Computed values

AlTa2Zn (Amm2) by rev-vdW-DF2 -> electronic DOS in a window of about ±0.2 eV centered on the Fermi energy 0.473 states/eV per atom, mean Fermi speed 3.866 10⁵ m/s
GaIrMgSr (R3m) by rVV10 -> electronic DOS in a window of about ±0.2 eV centered on the Fermi energy 0.608 states/eV per atom
GaAl3N2As2 (P3m1) by HSE06 -> electronic DOS in a window of about ±0.2 eV centered on the Fermi energy 0.058 states/eV per atom
Ta2AgAl5 (P4/mmm) by r2SCAN -> electronic DOS in a window of about ±0.2 eV centered on the Fermi energy 0.530 states/eV per atom
BaLa2Cu (P4mm) by r2SCAN -> electronic DOS in a window of about ±0.2 eV centered on the Fermi energy 1.270 states/eV per atom, mean Fermi speed 2.899 10⁵ m/s, direction-averaged Drude plasma frequency 3.391 eV, Drude plasma frequency for light polarized in the basal plane 3.458 eV, Drude plasma frequency for light polarized along c 3.253 eV, direction-averaged ρλ 16.67 10⁻¹⁶ Ω m²
TiZrWN3 (P-6) by MS-B86bl -> electronic DOS in a window of about ±0.2 eV centered on the Fermi energy 0.519 states/eV per atom
silver nitrate (R-3c) by vdW-DF3-opt1 -> electronic DOS in a window of about ±0.2 eV centered on the Fermi energy 1.054 states/eV per atom
Ba3CoO6 (C2/m) by optPBE-vdW -> electronic DOS in a window of about ±0.2 eV centered on the Fermi energy 0.785 states/eV per atom, spin polarization near the Fermi level -99.06 %, maximum site-projected spin moment 1.481 Bohr magnetons
Ta2Mn (P21/m) by HSE06 -> electronic DOS in a window of about ±0.2 eV centered on the Fermi energy 0.609 states/eV per atom
BPd2 (Pnnm), +2% uniaxial deformation along [001] by HSEsol -> electronic DOS in a window of about ±0.2 eV centered on the Fermi energy 0.205 states/eV per atom, strain energy per atom 2.587 meV per atom, uniaxial stress (tension positive) 3.184 GPa
Hf2TiSe3Te3 (P3m1), +1.5% uniaxial strain along [11-20] by rVV10 -> electronic DOS in a window of about ±0.2 eV centered on the Fermi energy 0.295 states/eV per atom, strain energy per atom 1.477 meV per atom, uniaxial stress (tension positive) 1.166 GPa
Al3CuNi2 (P-3m1) by LDA -> electronic DOS in a window of about ±0.2 eV centered on the Fermi energy 0.253 states/eV per atom